formula & symmetry & case & theory & remark & result \\
\hline
α-quartz silicon dioxide & - & Cu$_{\mathrm{Si}}$, net spin moment: 3 μB for charge 0, 2 μB for charge -1 & DD-r2SCAN & such values missed their lab check & emission FWHM at 0 K for hole capture in charge state -1 0.61 eV \\
baddeleyite-type hafnium dioxide & - & Te$_{\mathrm{O}}$, O sublattice position coordinated by 4 Hf atoms, mean separation 2.20 Å, total spin magnetization 1 μB (charge state +5), 0 μB (charge state +4), metastable state of the +4 defect & HISS & it has rearranged away from the named sites; one charge is never the lowest (negative U); an unsure charge correction; the host also self-traps holes; such values missed their lab check & emission FWHM at 0 K for hole capture in charge state +4 0.45 eV \\
β-silicon nitride & - & Pd$_{\mathrm{Si}}$, net spin moment: 1 μB for charge -3, 0 μB for charge -4 & DD-r2SCAN & an unsure charge correction; such values missed their lab check & emission FWHM at 0 K for hole capture in charge state -4 0.48 eV \\
4H-silicon carbide & No. 186 & B$_{\mathrm{i}}$, net spin moment: 1 μB for charge 0, 0 μB for charge -1 & DD-r2SCAN & one charge is never the lowest (negative U); such values missed their lab check & emission FWHM at 0 K for hole capture in charge state -1 0.40 eV \\
Si2N2O & Cmc21 & vacancy of Si, net spin 1 μB at charge -1 and 0 μB at charge -2, in a metastable form at charge -1 & DFT-HSE06 & one charge is never the lowest (negative U); such values missed their lab check & photoluminescence linewidth at 0 K for recombination of a conduction-band electron with the defect in charge state -1 0.69 eV \\
monoclinic ZrO2 & P21/c & Te on O's site, on the O site with 4 Zr neighbours at a mean 2.21 Å, net spin 1 μB at charge +3 and 0 μB at charge +2, in a metastable form at charge +2 & DD-r2SCAN & it has rearranged away from the named sites; one charge is never the lowest (negative U); the host also self-traps holes; such values missed their lab check & emission FWHM at 0 K for hole capture in charge state +2 0.49 eV \\
HfSiO4 & I41/amd & vacancy of Si, net spin 1 μB at charge -1 and 2 μB at charge -2, in a metastable form at charge -2 & HISS & one charge is never the lowest (negative U); a lower electronic state was found; such values missed their lab check & emission FWHM at 0 K for hole capture in charge state -2 0.54 eV \\
diamond cubic Si & Fd-3m & interstitial Fe, net spin 3 μB at charge +1 and 2 μB at charge 0 & HISS & this level is far from its measurements; such values missed their lab check & emission FWHM at 0 K for hole capture in charge state 0 0.14 eV \\
alpha-aluminium oxide & - & Pd$_{\mathrm{Al}}$, net spin moment: 1 μB for charge -2, 0 μB for charge -3 & HISS & such values missed their lab check & emission FWHM at 0 K for hole capture in charge state -3 0.57 eV \\
wurtzite gallium(III) nitride & No. 186 & Sc$_{\mathrm{Ga}}$–V$_{\mathrm{Ga}}$, net spin moment: 1 μB for charge -2, 0 μB for charge -3 & HISS & such values missed their lab check & photoluminescence linewidth at 0 K for recombination of a conduction-band electron with the defect in charge state -2 0.46 eV; emission FWHM at 0 K for hole capture in charge state -3 0.44 eV \\
beta-gallia & No. 12 & Ag$_{\mathrm{Ga}}$, at the Ga site with 6 O neighbors (average distance 2.00 Å), spin moment 0 μB in the +2 charge state and 1 μB in the +1 charge state & DD-r2SCAN & a lower electronic state was found; such values missed their lab check & photoluminescence linewidth at 0 K for recombination of a conduction-band electron with the defect in charge state +2 0.52 eV \\
bixbyite indium sesquioxide & No. 206 & Ni$_{\mathrm{In}}$, at the In site with 6 O neighbors (average distance 2.18 Å), spin moment 0 μB in the +1 charge state and 1 μB in the 0 charge state & HISS & a lower electronic state was found; such values missed their lab check & photoluminescence linewidth at 0 K for recombination of a conduction-band electron with the defect in charge state +1 0.51 eV \\